Formula	Symmetry	Functional	Calculated band gap [eV]
Gd7Sc8RhO16	C2/m	hybrid DFT (HSE06)	0.00
Ni2V4O9	No. 9	hybrid DFT (HSE06)	1.11
BiIn17Mo3O36	No. 1	hybrid DFT (HSE06)	2.71
CuGeAsSe	No. 31	hybrid DFT (HSE06)	0.00
CuCSeO3F3	No. 148	hybrid DFT (HSE06)	1.27
SnGe11N16	No. 6	r²SCANh	3.29
Ba3Ta4O12	No. 123	hybrid DFT (HSE06)	0.00
alumotantite (aluminum orthotantalate)	-	an optimally tuned hybrid with spin-orbit coupling	5.71